A (101̄0) slab of AlSr₆Sb₂ [P6̄2m] (22.4 Å film) was studied in optPBE-vdW, where its density of states within about 0.2 eV of the Fermi level equals 0.659 states/eV per atom.

Within LDA, a (001) slab of AlMnSi [P4/nmm] (11.4 Å film) is found to have a density of states within about 0.2 eV of the Fermi level of 0.848 states/eV per atom, a spin polarisation near the Fermi level of -32.05 % and a largest spin moment on one atom of 1.496 μB.

Within N12, a (0001) slab of Sn₂AuPd₃Sb₆ [R3̄] (11.3 Å film) is found to have a density of states within about 0.2 eV of the Fermi level of 0.445 states/eV per atom.

Within vdW-DF2, a (0001) slab of ZnMg₄Ca₂ [R3̄m] (7.4 Å film) (remark: doubtful) is found to have a density of states within about 0.2 eV of the Fermi level of 0.630 states/eV per atom.

Within HSE06, the (11-20) surface of SnSi3C [R3m] (5.5 Å film) is found to have a density of states within about 0.2 eV of the Fermi level of 0.166 states/eV per atom.

Within PBEsol, the (10-10) surface of PdNi5 [P-62m] (3.8 Å film) is found to have a density of states within about 0.2 eV of the Fermi level of 1.595 states/eV per atom, a spin polarisation near the Fermi level of -78.02 % and a largest spin moment on one atom of 0.819 μB.

Within rev-vdW-DF2, a (110) slab of MgCa₄ [I4/m] (13.6 Å film) is found to have a density of states within about 0.2 eV of the Fermi level of 1.440 states/eV per atom.

Within HSE06, a (100) film of SrPdAl3 (about 13 Å thick) (remark: doubtful) is found to have a density of states within about 0.2 eV of the Fermi level of 0.408 states/eV per atom.

Within PBEsol, a (0001)-oriented film of Al₃Cr (about 9 Å thick, with Ga for the outermost Al) is found to have a density of states within about 0.2 eV of the Fermi level of 0.474 states/eV per atom, a spin polarisation near the Fermi level of -7.57 % and a largest spin moment on one atom of 2.502 μB.

Within r2SCAN, the (10-11) surface of Ta3Nb4Co6 [R-3m] (4.2 Å film) is found to have a density of states within about 0.2 eV of the Fermi level of 0.896 states/eV per atom, a spin polarisation near the Fermi level of -18.35 % and a largest spin moment on one atom of 1.451 μB.

The (100) surface of Sc4CNO2 [I4/mmm] (4.5 Å film) was studied in PBEsol (remark: doubtful), where its density of states within about 0.2 eV of the Fermi level equals 0.315 states/eV per atom.

Within HSE06, a (110) slab of Pd₃V₂ [I4/mmm] (5.7 Å film) is found to have a density of states within about 0.2 eV of the Fermi level of 0.685 states/eV per atom.

The (110) surface of Heusler TiNi2Ga [Fm-3m] (4.1 Å film) was studied in r2SCAN, where its density of states within about 0.2 eV of the Fermi level equals 1.061 states/eV per atom.

Sn₂Pd₂La [C2/m] was studied in PBEsol, where its density of states within about 0.2 eV of the Fermi level equals 0.531 states/eV per atom.

A (110) slab of PdPtZrMg [F4̄3m] (6.9 Å film) was studied in HSE06 (remark: doubtful), where its density of states within about 0.2 eV of the Fermi level equals 0.582 states/eV per atom.

Within r2SCAN, a (112̄0) slab of SnAlS₂ [R3̄m] (5.2 Å film) is found to have a density of states within about 0.2 eV of the Fermi level of 0.381 states/eV per atom.